Calculated properties

The (010) face of orthorhombic zirconium titanium nitride (ZrTiN) (Pmmn) was studied in RPA, on RPBE's structures, where its E_ads^RPA(CO) equals -3.59 eV.
Within r2SCAN+rVV10, orthorhombic rubidium copper tantalum sulfide (Rb2CuTaS4) (Fddd) is found to have a formation energy from the elements of -1.27 eV atom⁻¹.
Within DFT-r2SCAN, triclinic zinc palladium oxide (Zn15PdO16) (P1) is found to have a volume per atom of 12.0 Å³/atom.
Within DFT-r2SCAN, DyAl2Si2 (P-3m1) (remark: 4f moments left out) is found to have a total magnetic moment per atom of 0.00 μ_B/atom.
monoclinic intermetallic Ca3Mg7Pt4(111) surface (C2/m) was studied in DFT-r2SCAN, where its E_surf equals 0.92 J m-2.
Within DFT-HSE06, cubic copper platinum selenide (CuPt2Se4) (Fd-3m) is found to have a calculated band-gap energy of 0.00 eV.
Within DFT-PBEsol, Sc2Co5GaB2 (P4/mbm) is found to have a formation energy from the elements of -0.61 eV atom⁻¹.
Within DFT-r2SCAN, trigonal nickel gallium germanide (Ni13Ga3Ge6) (P3121) is found to have a mean formation energy of a set of vacancies of 0.25 eV.